First-principles data

Within r2SCAN+rVV10, Cs2NiTe2 (Cmmm, #65) is found to have a magnetic moment per atom of 0.00 μB/atom. Within hybrid DFT (HSE06), Cu2Pb5Se6 (Cm, #8) is found to have a magnetic moment per atom of 0.00 μB/atom. Within DFT (r2SCAN), Cs3I2LiSe2Zn (I-4m2, #119) is found to have a magnetic moment per atom of 0.00 μB/atom. Within r2SCAN+U, Be19CrO20 (P42/mmc, #131) is found to have a magnetic moment per atom of 0.00 μB/atom. S10Se14Te6W15 (P-6, #174) was studied in HSE06+D3, where its magnetic moment per atom equals 0.00 μB/atom. Within DFT (PBEsol), NaTe4V2 (C2/m, #12) is found to have a magnetic moment per atom of 0.00 μB/atom. Within r2SCAN+rVV10, AgBa3GaTe5 (Pnma, #62) is found to have a magnetic moment per atom of 0.00 μB/atom. Cu2Ge (P-62m, #189) was studied in DFT (r2SCAN), where its magnetic moment per atom equals 0.00 μB/atom. Fe2Pd (I4/mmm, #139) was studied in DFT (r2SCAN), where its magnetic moment per atom equals 2.13 μB/atom. KBaSnNbO6 (F-43m) was studied in DFT (r2SCAN), where its magnetic moment per atom equals 0.00 μB/atom. Ge4S5 (C2/m, #12) was studied in r2SCAN+rVV10, where its magnetic moment per atom equals 0.00 μB/atom. Within r2SCAN+rVV10, Br3KMg (R-3, #148) is found to have a magnetic moment per atom of 0.00 μB/atom.